Calculated properties

## rutile GeO2 in P4_2/mnm, pair made of substitutional Si on the Ge site and a Ge vacancy, ground-state structure at each charge state q
HSE06 results
remark: the supercell may bias an open shell's anisotropy; not checked against measurements
lowest principal value of the elastic dipole (positive if it expands the crystal) (charge -2, Fermi level at the valence band top): -7.3 eV
middle principal value of the elastic dipole (positive if it expands the crystal) (charge -2, Fermi level at the valence band top): 4.9 eV
highest principal value of the elastic dipole (positive if it expands the crystal) (charge -2, Fermi level at the valence band top): 8.4 eV

## gas-phase ligand exchange Ir(acac)(CO)2 + AlH(CH3)2 → IrH(CO)2 + Al(acac)(CH3)2, acac: acetylacetonate
ωB97M-V//ωB97X-D3(BJ) results
remark: not checked against measurements
reaction enthalpy at 298 K: -74.0 kJ/mol
Gibbs energy of reaction at 100 °C and 1 bar: -79.8 kJ/mol
Gibbs energy of reaction at 200 °C and 1 bar: -82.0 kJ/mol
Gibbs energy of reaction at 300 °C and 1 bar: -84.3 kJ/mol
Gibbs energy of reaction at 400 °C and 1 bar: -86.8 kJ/mol